Simulation summary

| Formula | Symmetry | Case | Functional | Remark | Result |
|---|---|---|---|---|---|
| WNbS$_{4}$ | P$\bar{6}$m2 | neutral native W interstitial (W$_\text{i}$), simulation box of 24 atoms | PBE | doubtful: the average over energy may be far from the value at the Fermi level itself, and can even change the other way | density of states within about 0.4 eV of the Fermi level 0.314 states/eV per atom |
| WMoTe4 | P21/m | Bi substituting for W, 1 in 4 | PBE | - | density of states within about 0.4 eV of the Fermi level 0.443 states/eV per atom |
| Mg2ScTa | Pmm2 | Nb substituting for Ta, 12.5% Nb | PBE | - | density of states within about 0.4 eV of the Fermi level 0.912 states/eV per atom |
| BaSi$_{2}$ | P6/mmm | neutral native Si interstitial (Si$_\text{i}$), simulation box of 36 atoms | PBEsol | - | density of states within about 0.4 eV of the Fermi level 0.524 states/eV per atom |
| Hf5Ga3 | P63/mcm | - | PBEsol | doubtful: the average over energy may be far from the value at the Fermi level itself, and can even change the other way | density of states within about 0.4 eV of the Fermi level 0.672 states/eV per atom |
| VCr3O4Br4 | - | sheet | PBE | doubtful | density of states within about 0.4 eV of the Fermi level 0.279 states/eV per atom; spin polarisation near the Fermi level 99.95 %; energy of mixing from VOBr and CrOBr as such sheets 4.804 meV/atom |
| InBNSb | R3m | - | PBE | - | density of states within about 0.4 eV of the Fermi level 0.116 states/eV per atom |
| AuAgLi$_{3}$F$_{5}$ | Imm2 | - | PBEsol | doubtful | density of states within about 0.4 eV of the Fermi level 0.190 states/eV per atom |
| MoNbN$_{2}$ | P$\bar{6}$m2 | Ti-for-Mo substitution (Ti$_\text{Mo}$), site fraction 1/9 | PBEsol | - | density of states within about 0.4 eV of the Fermi level 0.387 states/eV per atom |
| Pt$_{3}$Se$_{4}$Te$_{2}$ | P3m1 | I-for-Te substitution (I$_\text{Te}$) (site 1 of 2), site fraction 1/8 | PBE+D3(BJ) | - | density of states within about 0.4 eV of the Fermi level 0.349 states/eV per atom |
| ordered Zr$_{0.5}$Ti$_{0.5}$Se$_{2}$ | - | Nb-for-Ti substitution (Nb$_\text{Ti}$) in a sheet, doped with 25% niobium | PBE+SOC | doubtful: the average over energy may be far from the value at the Fermi level itself, and can even change the other way | density of states within about 0.4 eV of the Fermi level 0.285 states/eV per atom |
| NbZrHf$_{2}$O$_{8}$ | Amm2 | neutral vacant O site (Va$_\text{O}$) (site 4 of 6), simulation box of 24 atoms | PW91 | doubtful | density of states within about 0.4 eV of the Fermi level 0.230 states/eV per atom |
| Ga$_{2}$FeSe$_{4}$ | P$\bar{4}$2m | neutral vacant Ga site (Va$_\text{Ga}$), simulation box of 28 atoms | PBE | - | density of states within about 0.4 eV of the Fermi level 0.406 states/eV per atom; net spin moment of the cell 0.000 μB; largest spin moment on one atom 3.223 μB |
| Al$_{2}$CuAg | Pmm2 | - | PBE | - | density of states within about 0.4 eV of the Fermi level 0.270 states/eV per atom |
| Mo$_{3}$NbC$_{2}$N$_{2}$ | P3m1 | at a (0001) biaxial strain of +1.2% | LDA | - | density of states within about 0.4 eV of the Fermi level 0.311 states/eV per atom |
| Pt$_{3}$Se$_{2}$Te$_{4}$ | Cm | - | PBE | - | density of states within about 0.4 eV of the Fermi level 0.339 states/eV per atom |
| Sr2ZrRuO6 | I4/m | F substituting for O (4-fold site), 16.7% F | PBEsol | - | density of states within about 0.4 eV of the Fermi level 0.365 states/eV per atom; spin polarisation near the Fermi level -53.34 %; net spin moment of the cell 0.999 μB; largest spin moment on one atom 0.743 μB |
| RuFe | C2/m | - | r²SCAN | - | density of states within about 0.4 eV of the Fermi level 1.089 states/eV per atom |
| Hf$_{4}$CN$_{3}$ | Pm$\bar{3}$m | S-for-N substitution (S$_\text{N}$), site fraction 1/12 | PBE | - | density of states within about 0.4 eV of the Fermi level 0.281 states/eV per atom |
| MoWNb | P3m1 | - | PBEsol | - | density of states within about 0.4 eV of the Fermi level 0.498 states/eV per atom |
| ordered Hf$_{0.5}$Zr$_{0.5}$Al$_{3}$ | Cmcm | - | r²SCAN | doubtful | density of states within about 0.4 eV of the Fermi level 0.233 states/eV per atom |
| YP$_{2}$ | Pnma | - | r²SCAN | - | density of states within about 0.4 eV of the Fermi level 0.432 states/eV per atom |
| In4AsSb3 | R3m | neutral Sb vacancy (site 3 of 3), 32-atom cell | PBE | doubtful | density of states within about 0.4 eV of the Fermi level 0.156 states/eV per atom |
| Sn$_{3}$MoS$_{8}$ | R$\bar{3}$m | - | LDA | - | density of states within about 0.4 eV of the Fermi level 0.510 states/eV per atom |
| CSi3 | R3m | As substituting for C, 1 in 7 | PBE | doubtful | density of states within about 0.4 eV of the Fermi level 0.201 states/eV per atom |
| Ta$_{4}$C$_{3}$ | R3m | neutral vacant C site (Va$_\text{C}$) (site 1 of 3), simulation box of 28 atoms | PBE | - | density of states within about 0.4 eV of the Fermi level 0.413 states/eV per atom |
| Hf3ZnN | Cmcm | - | r²SCAN | - | density of states within about 0.4 eV of the Fermi level 0.537 states/eV per atom |
| CdHfRe2Fe2 | Pm | - | r²SCAN | - | density of states within about 0.4 eV of the Fermi level 0.710 states/eV per atom; spin polarisation near the Fermi level 2.05 %; largest spin moment on one atom 2.410 μB |
| CaCu5-type Ni$_{5}$La | P6/mmm | - | PBE | - | density of states within about 0.4 eV of the Fermi level 1.100 states/eV per atom; spin polarisation near the Fermi level -21.27 %; largest spin moment on one atom 0.256 μB |
| Nb$_{2}$HfSr$_{3}$O$_{9}$ | Cmmm | - | rSCAN | - | density of states within about 0.4 eV of the Fermi level 0.192 states/eV per atom |
| NbMoTe4 | P-6m2 | Sb substituting for Te (next to 3 Mo), under +2.4% of biaxial strain in the (0001) plane, 25% Sb | LDA | doubtful | density of states within about 0.4 eV of the Fermi level 0.842 states/eV per atom |
| delta-MoN | P63mc | S substituting for N (site 2 of 2), 1 in 16 | PBEsol | doubtful: the average over energy may be far from the value at the Fermi level itself, and can even change the other way | density of states within about 0.4 eV of the Fermi level 0.431 states/eV per atom |